Calculated properties

We ran DFT (r2SCAN) on the (010) surface of Mo2TiZrC4 (space group #12) (6.2 Å thick) and found that its density of states within about 0.2 eV of the Fermi level is 0.504 states/eV per atom.

When the (100) surface of Ga3ZnHf3 (space group #12) (9.5 Å thick) is calculated with DFT (PBEsol), the density of states within about 0.2 eV of the Fermi level is 0.620 states/eV per atom.

We ran r2SCAN+rVV10 on the (100) surface of LuAu3 (space group Pmmn) (4.9 Å film) and found that its density of states within about 0.2 eV of the Fermi level is 0.289 states/eV per atom.

When the (001) surface of ZnAgNiLa2 (space group #11) (13.8 Å thick) is calculated with r2SCAN+rVV10, the density of states within about 0.2 eV of the Fermi level is 0.735 states/eV per atom.

When Zn3Zr2 (space group #127) is calculated with r2SCAN+D3(BJ)-ATM, the density of states within about 0.2 eV of the Fermi level is 0.320 states/eV per atom.

When the (100) surface of PdAu3In2 (space group C2/m) (11.9 Å film) is calculated with BEEF-vdW, the density of states within about 0.2 eV of the Fermi level is 0.317 states/eV per atom.

When Zr5C2N3 (space group #139) is calculated with DFT (r2SCAN), the density of states within about 0.2 eV of the Fermi level is 0.256 states/eV per atom.

We ran optB86b-vdW on the (110) surface of orthorhombic nickel germanide (4.3 Å thick) and found that its density of states within about 0.2 eV of the Fermi level is 0.713 states/eV per atom.

We ran DFT (LDA) on the (0001) surface of AlPd2Sc4 (space group #166) (22.0 Å thick) and found that its density of states within about 0.2 eV of the Fermi level is 0.814 states/eV per atom.

We ran r2SCAN+SOC on the (100) surface of NbHf3CN2 (space group #107) (6.7 Å thick) and found that its density of states within about 0.2 eV of the Fermi level is 0.415 states/eV per atom.

When Sn2IrRhBa (space group #129) is calculated with DFT (PBEsol), the density of states within about 0.2 eV of the Fermi level is 0.739 states/eV per atom, the shear modulus (Hill average) is 24.11 GPa, the Young's modulus (Hill average) is 67.08 GPa, the elastic constant C11 is 129.9 GPa, the elastic constant C12 is 79.97 GPa and the elastic constant C13 is 93.15 GPa.

We ran SCAN+rVV10 on the (101) surface of Ni3Fe2Mn (space group #123) (4.8 Å thick) and found that its density of states within about 0.2 eV of the Fermi level is 0.644 states/eV per atom, its spin polarisation near the Fermi level is -49.82 % and its largest spin moment on one atom is 3.860 μB.